{"compound": "Sc2SnN", "space_group": "P63/mmc", "system": "(11-20) surface, 8.2 Å film", "method": "optB88-vdW", "work function [eV]": 3.48}
{"compound": "Al₃ZnCa₃Ge₂", "space_group": "P6̄2m", "system": "neutral Al on the Ge site, 27-atom cell", "method": "optB86b-vdW", "density of states within about 0.4 eV of the Fermi level [states/eV per atom]": 0.319}
{"compound": "In₂O₃", "space_group": "R3̄", "method": "TM", "computed smallest direct gap [eV]": 1.377, "lab value": "In2O3 (Ia-3): band gap 2.61 eV"}
{"compound": "Hf2GaN", "space_group": "R-3m", "method": "PET-MAD-S 1.6 (machine-learned potential)", "lowest optical phonon at the zone centre (negative if imaginary) [cm⁻¹]": 106.6}
{"compound": "ordered Zr₀.₅Ti₀.₅O₂", "space_group": "P4̄2₁m", "method": "MACE-MPA-0 (machine-learned potential)", "volume [Å³ per atom]": 12.0}
{"compound": "AlCr₂C", "space_group": "R3̄m", "system": "(112̄0)-oriented surface, 8.4 Å film", "method": "HSE12s", "magnetic moment [μB per atom]": 1.41}
{"compound": "La3NOS2", "space_group": "C2/m", "system": "(110) surface, 7.8 Å film", "method": "HISS+SOC", "remark": "doubtful: it includes the strain energy of another functional's geometry", "surface energy [J/m²]": 1.11}
{"compound": "PdVS₂", "space_group": "P6̄m2", "system": "neutral vacancy on the Pd sublattice, 36-atom cell, from the pure elements", "method": "DFT-PBEsol", "formation energy [eV]": 1.18}
{"compound": "HfZrGe2", "space_group": "R-3m", "system": "neutral Hf vacancy, 52-atom cell", "method": "optB88-vdW", "density of states within about 0.4 eV of the Fermi level [states/eV per atom]": 0.334}
{"compound": "In₃Hg₂ZnP₃S₃", "space_group": "Cm", "method": "WC", "remark": "doubtful: it includes the strain energy of another functional's geometry", "energy of mixing from HgInPS and ZnInPS in the R3m structure [meV/atom]": -5.972}
{"compound": "InAl3P3As", "space_group": "Pmm2", "system": "C substituting for P (site 3 of 3), 1 in 12", "method": "DFT-r2SCAN", "computed widest gap near the Fermi level [eV]": 1.538, "computed gap between filled and empty levels [eV]": 0.000}
{"compound": "Sc₅SbSe₅", "space_group": "C2/m", "system": "(100)-oriented surface, 5.8 Å film", "method": "TM", "remark": "doubtful: the gap is so narrow that the bands may be crossed or inverted", "computed band gap [eV]": 0.02}